DFT results

[DFT (PBEsol)] RuCoNi2Si8 (space group R-3m): density of states within about 0.4 eV of the Fermi level = 0.280 states/eV per atom
[PBE+D3(BJ)] Mg3B2S6 (space group Pnnm) (remark: doubtful: it includes the strain energy of another functional's geometry): formation energy = -1.0 eV per atom
[r2SCAN meta-GGA] hcp palladium (space group P6_3/mmc), (10-10) slab, 4.7 Å film (remark: doubtful: it includes the strain energy of another functional's geometry): surface energy = 1.5 J/m² [experiment: Pd (fcc, Fm-3m): mean surface energy = 2.1 J/m²]
[PET-OMat-S (machine-learned potential)] ordered In0.5Ga0.5P0.5As0.5 (space group I2_12_12_1), V_As^0, 32-atom cell, from the pure elements: formation energy = 2.4 eV